First-principles data

According to rev-vdW-DF2, CaSb2S4 in #166 (remark: without LO-TO splitting) has an ω_max(Γ) of 279 cm^-1.